Simulation summary

According to r2SCAN+D3(BJ), LiIrBi2O6 (R3) has a DOS within ~0.4 eV of EF of 0.451 states/eV per atom.

At the HSEsol level, Ga substituting for B in hafnium dodecaboride (HfB12) (Fm-3m) (2.08% Ga) shows a DOS within ~0.4 eV of EF of 0.100 states/eV per atom.

At the HSE06 level, neutral C at an interstitial site in Mg3Y3CuZnGa (P3) (27-atom cell) shows a DOS within ~0.4 eV of EF of 0.556 states/eV per atom.

According to r2SCAN, TiCoSi (P4/nmm) has a DOS within ~0.4 eV of EF of 0.642 states/eV per atom.

According to LDA, neutral O at an interstitial site in VMoIr6 (P-6m2) (24-atom cell) has a DOS within ~0.4 eV of EF of 0.547 states/eV per atom.

According to SOGGA, Cd substituting for Al in Y3AlC3 (Pmma) (1 in 4) has a DOS within ~0.4 eV of EF of 0.327 states/eV per atom.

According to r2SCAN+SOC, In substituting for Sn in Ca4SnP (P4/mmm) (1 in 4) has a DOS within ~0.4 eV of EF of 0.350 states/eV per atom.

According to r2SCAN+D3(BJ)-ATM, Ru5Al6 (C2/m) has a DOS within ~0.4 eV of EF of 0.668 states/eV per atom.

At the r2SCAN level, Co2AgAl3 (P4/mmm) shows a DOS within ~0.4 eV of EF of 0.433 states/eV per atom, a modulus of rigidity (Hill average) of 71.32 GPa, a polycrystalline Young's modulus (Hill) of 184.4 GPa, an elastic tensor component C11 of 283.1 GPa, an elastic tensor component C12 of 75.50 GPa and an elastic tensor component C13 of 125.3 GPa.

At the r2SCAN level, Cl substituting for Te (site 1 of 2) in La4AsTe3 (I4/mmm) (8.33% Cl) shows a DOS within ~0.4 eV of EF of 0.563 states/eV per atom.

According to r2SCAN, a neutral vacant Co site in Ac2CoCuO6 (C2/m) (40-atom cell) has a DOS within ~0.4 eV of EF of 0.273 states/eV per atom, an electron spin polarization in an energy window around EF of -27.98 % and a maximum site-projected spin moment of 1.491 μB.

At the PBEsol+D3(BJ) level, Ba3Cu6Si2Ge (C2/m) shows a DOS within ~0.4 eV of EF of 0.440 states/eV per atom.

At the r2SCAN level, Fe7Al2 (P-3m1) shows a DOS within ~0.4 eV of EF of 0.543 states/eV per atom, an electron spin polarization in an energy window around EF of -34.46 % and a maximum site-projected spin moment of 2.503 μB.

At the HISS level, Re substituting for Nb in WC-type NbN (P-6m2) (1 in 18) shows a DOS within ~0.4 eV of EF of 0.080 states/eV per atom.

At the HISS level, Au substituting for Cu in Ag3Cu2 (I4/mmm) (1 in 10) (remark: doubtful) shows a DOS within ~0.4 eV of EF of 0.188 states/eV per atom.

According to PBEsol, W substituting for Fe (next to 4 Fe and 4 Si) in gupeiite (triiron silicide) (1 in 24) has a DOS within ~0.4 eV of EF of 0.855 states/eV per atom, an electron spin polarization in an energy window around EF of 15.68 %, a net spin magnetic moment per cell of 34.79 μB and a maximum site-projected spin moment of 2.496 μB.

At the HSE06 level, a neutral Nb vacancy in TaNb2Mo2Si10 (Fmmm) (45-atom cell) shows a DOS within ~0.4 eV of EF of 0.276 states/eV per atom.

At the PBEsol level, a neutral vacant Cu site (next to 6 Ag and 6 Cu) in Ag2Cu7 (P-31m) (27-atom cell) shows a DOS within ~0.4 eV of EF of 0.283 states/eV per atom.

According to OFR2, a neutral Mg-on-Ca antisite in CaMg4Rh (Pmma) (24-atom cell) has a DOS within ~0.4 eV of EF of 0.513 states/eV per atom.

At the r2SCAN+rVV10 level, Si substituting for Al (site 4 of 4) in Ta2NbAl9 (I4/mmm) (1 in 36) shows a DOS within ~0.4 eV of EF of 0.160 states/eV per atom.

At the HSE06 level, a neutral native Ga interstitial in Mg6InGa5 (C2/m) (24-atom cell) shows a DOS within ~0.4 eV of EF of 0.312 states/eV per atom.

At the PBEsol level, Zr substituting for Mn in manganese monoboride (MnB) (Cmcm) (1 in 12) shows a DOS within ~0.4 eV of EF of 0.613 states/eV per atom, an electron spin polarization in an energy window around EF of 16.41 %, a net spin magnetic moment per cell of 16.55 μB and a maximum site-projected spin moment of 1.733 μB.

According to LDA, a neutral Co vacancy in TaCo2Al5 (I4/mmm) (40-atom cell) has a DOS within ~0.4 eV of EF of 0.345 states/eV per atom.

At the PBEsol level, HfNiGe2 (P4/nmm) shows a DOS within ~0.4 eV of EF of 0.600 states/eV per atom.

According to PBEsol+SOC, W substituting for Ti (site 3 of 3) in Ti5Pd (Cmmm) (10% W) has a DOS within ~0.4 eV of EF of 1.237 states/eV per atom.

According to LDA, WTiO4 (I-4m2) has a DOS within ~0.4 eV of EF of 0.330 states/eV per atom.

At the PBEsol level, a neutral Rh-on-Fe antisite defect in Fe2RhPd (P4/mmm) (32-atom cell) shows a DOS within ~0.4 eV of EF of 0.920 states/eV per atom, an electron spin polarization in an energy window around EF of -0.38 %, a net spin magnetic moment per cell of 2.505 μB and a maximum site-projected spin moment of 2.939 μB.

At the TPSS level, B2 TiRu (Pm-3m) shows a DOS within ~0.4 eV of EF of 0.287 states/eV per atom.

At the PBEsol level, a neutral Sc-on-Zn antisite defect in ordered Mg0.5Zn0.5Sc (P4/mmm) (32-atom cell) shows a DOS within ~0.4 eV of EF of 1.091 states/eV per atom.

At the BEEF-vdW level, SrIrGe3 (I4mm) shows a DOS within ~0.4 eV of EF of 0.366 states/eV per atom.

According to r2SCAN, La8PdSn2 (C2/m) (remark: doubtful: it relaxed to a cell whose proportions differ from the given one's by over 8%) has a DOS within ~0.4 eV of EF of 1.041 states/eV per atom, a modulus of rigidity (Hill average) of 12.42 GPa, a polycrystalline Young's modulus (Hill) of 33.60 GPa, a VRH Poisson's ratio of 0.352, an isotropic aggregate VP of 2.846 km s⁻¹ and a polycrystalline shear wave velocity of 1.359 km s⁻¹.

According to r2SCAN, a neutral N vacancy (site 4 of 7) in HfZr4Nb2N7 (Cm) (42-atom cell) has a DOS within ~0.4 eV of EF of 0.328 states/eV per atom.